Computed values

| Crystal | Symmetry | System | Functional | Electronic density of states at the Fermi level N(E_F) [states/eV per atom] | E_strain [meV atom⁻¹] | Average of the two in-plane principal stresses (tension taken as positive) [GPa] |
|---|---|---|---|---|---|---|
| θ-NTa | No. 187 | (0001)-plane biaxial strain: +1.2% | PBE | 0.035 | 7.667 | 9.049 |